DFT-PBEsol gives 1L-GeS in the SnS-type phase (non-polar counterpart constrained to the polar unit cell, with +1% strain applied biaxially) (remark: not checked against measurements) an energy relative to the polar form of 122.34 meV per 4-atom cell.

DFT-PBEsol gives ML SnS (SnS structure) (non-polar counterpart constrained to the polar unit cell, with +2% strain applied biaxially) (remark: not checked against measurements) an energy relative to the polar form of 15.79 meV per 4-atom cell.

DFT (LDA) gives an SnS-type monolayer of GeSe (at +2% strain along the zigzag axis with the other axis held, in a form with no polar shift, on the polar form's lattice) (remark: not checked against measurements) an energy relative to the polar form of 30.23 meV per 4-atom cell.